DFT results

DD-PBE0 on HSE06 geometries predicts that the sulfur-lithium pair (S$_{\mathrm{O}}$–Li$_{\mathrm{Zn}}$) in zinc oxide (charge 0, spin 1/2, about Cs symmetry, nucleus: Zn with 3 O at 1.93 to 1.95 Å and 1 S at 2.30 Å, 2.3 Å from the atom with the most spin) (remark: this charge is never the stable one) has a quadrupole coupling eQVzz/h of ⁶⁷Zn of 21.4 MHz and a net spin on the atom (in its Voronoi cell) of 0.016 electrons.
DD-PBE0 on HSE06 geometries predicts that the zinc-antimony pair (Zn$_{\mathrm{Sn}}$–Sb$_{\mathrm{Sn}}$) in rutile tin dioxide (P4$_2$/mnm) (charge 0, spin 1/2, about Cs symmetry, nucleus: Zn with 6 O at 2.05 to 2.27 Å, part of the defect, 2.27 Å from the atom with the most spin) has a quadrupole coupling eQVzz/h of ⁶⁷Zn of 16.4 MHz and a net spin on the atom (in its Voronoi cell) of -0.003 electrons.
HSE06 predicts that a zinc-on-titanium substitution in tetragonal strontium titanate (I4/mcm) (charge -1, spin 1/2, about C1 symmetry, nucleus: Zn with 6 O at 2.04 to 2.15 Å, part of the defect, 2.15 Å from the atom with the most spin) (remark: this charge is never the stable one; some of the distortion may be the host's own) has a quadrupole coupling eQVzz/h of ⁶⁷Zn of 12.8 MHz, a field-gradient asymmetry η of 0.15, a net spin on the atom (in its Voronoi cell) of 0.017 electrons, a net s spin on the atom (in its PAW sphere) of -0.002 electrons and a net d spin on the atom (in its PAW sphere) of 0.019 electrons.
r2SCAN on HSE06 geometries gives the tin-lithium pair (Sn$_{\mathrm{Ga}}$–Li$_{\mathrm{Zn}}$) in IGZO (P2/m) (Ga and Zn ordered in rows, charge +1, spin 1/2, about C1 symmetry, nucleus: Zn with 4 O at 1.92 to 1.97 Å, 2.57 Å from the atom with the most spin) a quadrupole coupling eQVzz/h of ⁶⁷Zn of -7.37 MHz and a net spin on the atom (in its Voronoi cell) of 0.017 electrons.
HSE06 predicts that the fluorine-zinc pair (F$_{\mathrm{i}}$–Zn$_{\mathrm{In}}$) in c-indium oxide (charge -1, spin 1/2, on the In site with 6 O at a mean 2.18 Å, about C1 symmetry, nucleus: Zn with 6 O at 2.01 to 2.28 Å, part of the defect, 2.01 Å from the atom with the most spin) has a quadrupole coupling eQVzz/h of ⁶⁷Zn of -18.8 MHz, a field-gradient asymmetry η of 0.57, a net spin on the atom (in its Voronoi cell) of 0.000 electrons, a net s spin on the atom (in its PAW sphere) of -0.004 electrons, a net p spin on the atom (in its PAW sphere) of -0.004 electrons and a net d spin on the atom (in its PAW sphere) of 0.007 electrons.